Calculated properties

DFT-HSE06 gives a Ga_Sn center in rutile SnO₂ (remark: further charges may be stable) a 300 K emission peak width (FWHM) for capture of a CBM electron by the 0 charge state of 0.69 eV.
r²SCAN with HSE06 band edges gives a Co_Ca center in β-Ca₃N₂ a (+3/+2) triple donor level above the valence band of 0.40 eV, a (+3/+2) triple donor level below the conduction band of 1.31 eV, a (+2/+1) double donor level above the valence band of 0.63 eV, a (+2/+1) double donor level below the conduction band of 1.09 eV, a (+1/0) donor level above the valence band of 1.05 eV and a (+1/0) donor level below the conduction band of 0.66 eV.
DFT-HSE06 predicts that the (01-1) surface of BOS in P1 (ending in O over O and 2 B, from the bulk band edges) has a conduction band minimum below the vacuum level of 4.26 eV.
r²SCAN with HSE06 band edges gives O vacancy in Mg2(BO3)F in Pnma (site 4c at 0.03 0.25 0.86, in the growth that favours it most) (remark: further charges may be stable) an energy of formation for net charge +2 with the electron chemical potential at the VBM of -4.09 eV, an energy of formation for net charge +1 with the electron chemical potential at the VBM of -1.30 eV, an energy of formation for net charge 0 with the electron chemical potential at the VBM of 2.10 eV, an energy of formation for net charge -1 with the electron chemical potential at the VBM of 8.35 eV and an energy of formation for net charge -2 with the electron chemical potential at the VBM of 14.65 eV.
r²SCAN on a learned potential's paths predicts that vacancy-mediated Sr self-diffusion in Zn₃RhSr in P4/nmm, tetragonal (path: the easiest) has a migration energy ΔEm of 1.05 eV.
r²SCAN with HSE06 band edges predicts that a Hᵢ center in beta-RuP₄ in P-1, triclinic (in the growth that favours it most) has an energy of formation for net charge +1 with the electron chemical potential at the VBM of 0.75 eV and an energy of formation for net charge -1 with the electron chemical potential at the VBM of 3.26 eV.
r²SCAN+rVV10 gives a (001)-oriented K₃Os(SO₂)(CN)₄·H₂O surface in P-1, triclinic (terminated by 2 K over 2 N) a directionally averaged tensile surface stress of -0.4 N/m.
r²SCAN+rVV10 predicts that a (100)-oriented IrAsS₄ surface in C2/m, monoclinic (terminated by S over S and IrAs) has a cleavage energy Ecl of 22.2 meV/Å² and a directionally averaged tensile surface stress of 0.2 N/m.
r²SCAN with HSE06 band edges gives a Ta_W center in tetragonal WBaO₄ (remark: further charges may be stable) a number of unpaired electrons in the +1 charge state of 0.00, a number of unpaired electrons in the 0 charge state of 1 and a number of unpaired electrons in the -1 charge state of 0.00.
DFT-HSE06 gives diffusion of interstitial Na in AlN (q=+1) (remark: r2SCAN's barrier changed by +0.40 eV from the smaller supercell to the larger, so it may not be converged in the cell's size; r2SCAN's value in the smaller cell, where this and the later corrections are taken, differs from the larger cell's by 0.42 eV; this method missed its lab check) a barrier height for (0 0 1) in-plane migration of 1.34 eV.
DFT-HSE06 predicts that a random mixed crystal of Gd₀.₇₅Dy₀.₂₅VO₃ in Pnma, orthorhombic (remark: 4f levels left out) has a computed energy gap of 2.41 eV.
DFT-HSE06 predicts that the (110) surface of Ta2Ni3S8 in Pbam (ending in Ni over S, S and Ta, from the bulk band edges) has a conduction band minimum below the vacuum level of 4.98 eV.